Computed values

| compound | symmetry | case | method | remark | result |
|---|---|---|---|---|---|
| strontium arsenide | P-3m1, trigonal | - | r2SCAN | doubtful: it relaxed to a cell whose proportions differ from the given one's by over 8% | second-order elastic constant C13 30.45 GPa; second-order elastic constant C33 21.24 GPa; second-order elastic constant C44 30.10 GPa; polycrystalline Poisson's ratio ν (Hill average) 0.293; longitudinal sound velocity v_l (polycrystalline) 3.141 km s⁻¹; shear sound speed (polycrystalline) 1.700 km s⁻¹ |
| potassium antimonide | P6_3/mmc, hexagonal | - | PBEsol | - | lowest zone-center optical phonon frequency (negative if imaginary) 36.90 cm-1 |
| In2Al5As4P3 | R3m, rhombohedral | +1% equibiaxial strain in (0001), other strain components zero | PBEsol | - | E_strain 2.491 meV/atom; ⟨σ_∥⟩ (tension positive) 1.686 GPa |
| In4GaP2Sb3 | R3m, rhombohedral | - | PET-OMat-S (machine-learned potential) | - | isotropic shear modulus μ (Hill approximation) 21.99 GPa; polycrystalline Young's modulus (Hill) 56.45 GPa; second-order elastic constant C11 75.22 GPa; second-order elastic constant C12 28.32 GPa; second-order elastic constant C13 24.76 GPa; second-order elastic constant C33 84.95 GPa |
| FeCoNi2 | P4/mmm, tetragonal | -2% (001) biaxial strain | SCAN | - | density of states N(E) averaged over approximately E_F ± 0.2 eV 0.486 states/eV per atom; mean Fermi speed 4.646 10⁵ m/s; degree of spin polarisation around E_F -42.36 %; highest spin moment of any atom 2.968 Bohr magnetons |
| GePb4C | Cm, monoclinic | - | r2SCAN | - | formation enthalpy 0.54 eV atom⁻¹ |
| Y2NiPtC | P4/mmm | - | MACE-MPA-0 (machine-learned potential) | - | second-order elastic constant C44 30.51 GPa; polycrystalline Poisson's ratio ν (Hill average) 0.322; longitudinal sound velocity v_l (polycrystalline) 4.653 km s⁻¹; shear sound speed (polycrystalline) 2.383 km s⁻¹; Debye temperature from elastic constants 303.8 K |
| bismuth oxide | P-42_1c, tetragonal | - | PBEsol | without LO-TO splitting | highest Γ-point phonon frequency 604 cm-1 |
| Co2SbAsSe2 | P2_1, monoclinic | - | PET-MAD-S 1.6 (machine-learned potential) | - | V/N 16.9 Å³ per atom |
| TaPd2Al | P4/mmm, tetragonal | - | MS2 | - | density of states N(E) averaged over approximately E_F ± 0.2 eV 0.628 states/eV per atom; mean Fermi speed 5.187 10⁵ m/s |
| AlFeB2O6 | R-3, rhombohedral | - | PBEsol+U | not the ground state; doubtful | effective mass of electrons 6.51 m_0 |
| NaLi2F3 | Immm | - | HSE06 | - | calculated direct band gap 9.086 eV; isotropic shear modulus μ (Hill approximation) 28.01 GPa; polycrystalline Young's modulus (Hill) 72.10 GPa; polycrystalline Poisson's ratio ν (Hill average) 0.287; longitudinal sound velocity v_l (polycrystalline) 6.005 km s⁻¹; shear sound speed (polycrystalline) 3.282 km s⁻¹ |
| Rb3K2AgBiSb | R3m | - | r2SCAN | doubtful | reciprocal of the direction-averaged inverse hole effective mass 0.960 m_0 |
| KInO2 | P-3m1, trigonal | - | PET-MAD-S 1.6 (machine-learned potential) | - | second-order elastic constant C44 24.56 GPa; polycrystalline Poisson's ratio ν (Hill average) 0.295; longitudinal sound velocity v_l (polycrystalline) 5.412 km s⁻¹; shear sound speed (polycrystalline) 2.917 km s⁻¹; Debye temperature from elastic constants 396.3 K |
| WNi6Zn | P4/mmm, tetragonal | +2% (001) biaxial strain | r2SCAN+rVV10 | - | density of states N(E) averaged over approximately E_F ± 0.2 eV 0.283 states/eV per atom; E_strain 7.990 meV/atom; ⟨σ_∥⟩ (tension positive) 5.383 GPa |
| FrRb2Ag3P2 | R-3m, rhombohedral | - | PET-MAD-S 1.6 (machine-learned potential) | - | formation enthalpy -0.39 eV atom⁻¹ |